First-principles data

crystal	symmetry	system	functional	remark	defect formation energy [eV]
trigonal Ga$_{3}$Al$_{3}$As$_{5}$Sb	No. 156	neutral vacancy on the As sublattice (site 2 of 5), 36-atom cell, from the pure elements	GGA-PBEsol	doubtful: it includes the strain energy of another functional's geometry	4.01
cubic YRuBi	No. 216	neutral vacancy on the Y sublattice, 24-atom cell, from the pure elements	PET-OMat-S (machine-learned potential)	-	2.86
monoclinic ordered Mg$_{0.25}$Zn$_{0.75}$O	No. 6	neutral Li interstitial defect, 32-atom cell, from the pure elements	GGA-PBEsol	-	-0.01
rhombohedral PbCdTe$_{2}$	No. 166	neutral Pb interstitial, 28-atom cell, from the pure elements	r²SCAN	-	1.64
Sn2SiGe3	P3m1	neutral Si vacancy (next to 4 Sn), 36-atom cell, from the pure elements	r²SCAN	doubtful: it includes the strain energy of another functional's geometry	1.44
trigonal In$_{3}$PAs$_{2}$	No. 156	neutral P antisite on the As site (site 1 of 2), 24-atom cell, from the pure elements	SevenNet-l3i5+D3(BJ) (machine-learned potential)	-	-0.06
orthorhombic SiSe$_{2}$	-	neutral O interstitial defect, 36-atom cell, Si-rich	r2SCAN+D4	doubtful: it includes the strain energy of another functional's geometry	-1.41
trigonal TiNb$_{2}$AlC$_{2}$	No. 156	neutral Al antisite on the Ti site (6-fold site), 48-atom cell, from the pure elements	GGA-PBEsol	-	3.27
trigonal SnSi$_{2}$Ge$_{3}$	No. 156	neutral Sn antisite on the Si site (site 1 of 2), 24-atom cell, from the pure elements	GGA-PBEsol	-	0.04
TiNbAl6	Cmmm	neutral Al vacancy (site 2 of 3), 48-atom cell, from the pure elements	r²SCAN	-	2.91
hexagonal NbSiC$_{2}$	No. 186	neutral vacancy on the Nb sublattice, 32-atom cell, from the pure elements	LDA	-	3.86
tetragonal In$_{2}$GaAl$_{2}$P$_{5}$	No. 119	neutral vacancy on the P sublattice (next to 4 Al), 30-atom cell, from the pure elements	PET-OMat-S+D3(BJ) (machine-learned potential)	-	3.97
byströmite (MgSb$_{2}$O$_{6}$)	-	neutral O interstitial, 36-atom cell, from the pure elements	r²SCAN	-	2.44
GeSi2C2Sn	P3m1	neutral Si-on-Sn antisite, 24-atom cell, from the pure elements	GGA-PBEsol	-	-1.10
NbWS4	P-6m2	neutral S vacancy (next to 3 W), 24-atom cell, from the pure elements	PET-MAD-S 1.6 (machine-learned potential)	doubtful: it includes the strain energy of another functional's geometry	3.77
tetragonal Ba$_{2}$BiTaO$_{6}$	No. 87	neutral vacancy on the Ba sublattice, 30-atom cell, from the pure elements	GGA-PBE	-	6.49
alpha-cristobalite SiO$_{2}$	No. 92	neutral He interstitial defect, 24-atom cell, Si-rich	MACE-MPA-0+D3(BJ) (machine-learned potential)	-	0.17
orthorhombic ordered Mg$_{0.5}$Zn$_{0.5}$F$_{2}$	No. 65	neutral Zn antisite on the Mg site, 24-atom cell, from the pure elements	GGA-PBE	doubtful: it includes the strain energy of another functional's geometry	3.84
beta-Si3N4	P63/m	neutral N interstitial, 28-atom cell, Si-rich	PET-OMat-S (machine-learned potential)	-	6.98
monoclinic In$_{4}$GaAs$_{2}$Sb$_{3}$	No. 8	neutral Ga antisite on the Sb site (site 3 of 3), 30-atom cell, from the pure elements	MACE-MPA-0 (machine-learned potential)	-	0.67
monoclinic GaAl$_{5}$Sb$_{6}$	No. 6	neutral vacancy on the Sb sublattice (site 3 of 6), 24-atom cell, from the pure elements	PBE+D3(BJ)	doubtful: it includes the strain energy of another functional's geometry	3.43
orthorhombic Mg$_{2}$Cd$_{2}$S$_{3}$Se	No. 65	neutral vacancy on the Se sublattice, under -1% of biaxial strain in the (010) plane ({001} on the underlying tetragonal axes), 32-atom cell, from the pure elements	GGA-PBE	-	2.24
trigonal WMoS$_{3}$Te	No. 156	neutral Mo antisite on the W site, 24-atom cell, from the pure elements	LDA	doubtful: it includes the strain energy of another functional's geometry	-0.45
trigonal Cu$_{2}$InGaO$_{4}$	No. 164	neutral O interstitial, 32-atom cell, from the pure elements	MACE-MPA-0 (machine-learned potential)	-	-0.33